{"formula": "Sr₂Ag₂NiO₂Se₂", "sg": "#139", "xc": "DFT-r2SCAN", "number of 4d electrons per silver atom in filled states": 9.9, "Ag 4d-band center vs. VBM (occupied states) [eV]": -4.07, "number of 3d electrons per nickel atom in filled states": 8.3, "Ni 3d-band center vs. VBM (occupied states) [eV]": -2.18, "number of 2p electrons per oxygen atom in filled states": 5.3, "O 2p-band center vs. VBM (occupied states) [eV]": -2.54}
{"formula": "SrCoGe₃", "sg": "#107", "xc": "DFT-r2SCAN", "number of 3d electrons per cobalt atom in filled states": 8.1, "normalized first moment of the occupied Co 3d projected density of states about E_F [eV]": -1.54, "number of 4s electrons per germanium atom in filled states": 1.6, "normalized first moment of the occupied Ge 4s projected density of states about E_F [eV]": -8.27, "number of 4p electrons per germanium atom in filled states": 2.9, "normalized first moment of the occupied Ge 4p projected density of states about E_F [eV]": -3.02}
{"formula": "C₁₅H₁₁ClN₂O₃", "sg": "#2", "xc": "r2SCAN+rVV10", "number of 2p electrons per nitrogen atom in filled states": 3.4, "N 2p-band center vs. VBM (occupied states) [eV]": -3.44, "number of 3p electrons per chlorine atom in filled states": 5.1, "Cl 3p-band center vs. VBM (occupied states) [eV]": -2.67}
{"formula": "C₆H₃N₃O₉", "sg": "#4", "xc": "r2SCAN+rVV10", "number of 2p electrons per nitrogen atom in filled states": 1.8, "N 2p-band center vs. VBM (occupied states) [eV]": -7.74}
{"formula": "CaLaAuGe", "sg": "#216", "xc": "DFT-r2SCAN", "number of 5d electrons per lanthanum atom in filled states": 2.3, "normalized first moment of the occupied La 5d projected density of states about E_F [eV]": -2.75, "number of 4f electrons per lanthanum atom in filled states": 0.2, "normalized first moment of the occupied La 4f projected density of states about E_F [eV]": -1.78, "number of 5d electrons per gold atom in filled states": 9.7, "normalized first moment of the occupied Au 5d projected density of states about E_F [eV]": -4.82}
{"formula": "NaLiZn₂H₆", "sg": "#15", "xc": "DFT-r2SCAN", "number of 3d electrons per zinc atom in filled states": 10, "Zn 3d-band center vs. VBM (occupied states) [eV]": -5.29, "number of 1s electrons per hydrogen atom in filled states": 1.6, "H 1s-band center vs. VBM (occupied states) [eV]": -2.20}
{"formula": "Hf₄CoGa₃", "sg": "#25", "xc": "DFT-r2SCAN", "number of 5d electrons per hafnium atom in filled states": 3.0, "normalized first moment of the occupied Hf 5d projected density of states about E_F [eV]": -1.91, "number of 3d electrons per cobalt atom in filled states": 7.8, "normalized first moment of the occupied Co 3d projected density of states about E_F [eV]": -2.25, "number of 4s electrons per gallium atom in filled states": 1.0, "normalized first moment of the occupied Ga 4s projected density of states about E_F [eV]": -6.98}
{"formula": "NdB6", "sg": "Pm-3m", "xc": "DFT-r2SCAN", "number of 5d electrons per neodymium atom in filled states": 1.7, "normalized first moment of the occupied Nd 5d projected density of states about E_F [eV]": -4.68, "number of 2p electrons per boron atom in filled states": 2.5, "normalized first moment of the occupied B 2p projected density of states about E_F [eV]": -6.08}
{"formula": "La3RhSi2", "sg": "Pnma", "xc": "DFT-r2SCAN", "number of 3p electrons per silicon atom in filled states": 3.0, "normalized first moment of the occupied Si 3p projected density of states about E_F [eV]": -1.86}
{"formula": "Zn₂GaCr₃Se₈", "sg": "#166", "xc": "DFT-r2SCAN", "number of 3d electrons per zinc atom in filled states": 10, "Zn 3d-band center vs. VBM (occupied states) [eV]": -6.87, "number of 4s electrons per gallium atom in filled states": 1.0, "Ga 4s-band center vs. VBM (occupied states) [eV]": -6.98, "number of 4p electrons per gallium atom in filled states": 1.8, "number of 3d electrons per chromium atom in filled states": 4.7}
{"formula": "Ti2NiZn", "sg": "P4mm", "xc": "DFT-r2SCAN", "number of 3d electrons per titanium atom in filled states": 3.0, "normalized first moment of the occupied Ti 3d projected density of states about E_F [eV]": -1.46, "number of 3d electrons per nickel atom in filled states": 8.9, "normalized first moment of the occupied Ni 3d projected density of states about E_F [eV]": -2.13, "number of 3d electrons per zinc atom in filled states": 9.9, "normalized first moment of the occupied Zn 3d projected density of states about E_F [eV]": -7.47}
{"formula": "Cs₃Cd₂Br₃Cl₄", "sg": "#71", "xc": "r2SCAN+rVV10", "number of 3p electrons per chlorine atom in filled states": 5.7, "Cl 3p-band center vs. VBM (occupied states) [eV]": -1.37}
{"formula": "BaMnV₂O₈", "sg": "#147", "xc": "r2SCAN+U", "number of 2p electrons per oxygen atom in filled states": 4.9, "O 2p-band center vs. VBM (occupied states) [eV]": -1.94}
{"formula": "HfTe", "sg": "P4/nmm", "xc": "r2SCAN+rVV10", "number of 5d electrons per hafnium atom in filled states": 3.2, "normalized first moment of the occupied Hf 5d projected density of states about E_F [eV]": -3.10, "number of 5s electrons per tellurium atom in filled states": 1.7, "normalized first moment of the occupied Te 5s projected density of states about E_F [eV]": -12.80, "number of 5p electrons per tellurium atom in filled states": 4.3, "normalized first moment of the occupied Te 5p projected density of states about E_F [eV]": -4.52}
{"formula": "Li₂CoP₄O₁₂", "sg": "#15", "xc": "r2SCAN+U", "number of 3d electrons per cobalt atom in filled states": 7.2, "Co 3d-band center vs. VBM (occupied states) [eV]": -2.08, "number of 3p electrons per phosphorus atom in filled states": 1.1, "P 3p-band center vs. VBM (occupied states) [eV]": -6.37, "number of 2p electrons per oxygen atom in filled states": 5.0, "O 2p-band center vs. VBM (occupied states) [eV]": -3.81}
{"formula": "Zr₂Pd₃Al", "sg": "#194", "xc": "DFT-r2SCAN", "number of 4d electrons per zirconium atom in filled states": 2.9, "normalized first moment of the occupied Zr 4d projected density of states about E_F [eV]": -2.08, "number of 4d electrons per palladium atom in filled states": 9.2, "normalized first moment of the occupied Pd 4d projected density of states about E_F [eV]": -3.78, "number of 3p electrons per aluminum atom in filled states": 2.4, "normalized first moment of the occupied Al 3p projected density of states about E_F [eV]": -3.11}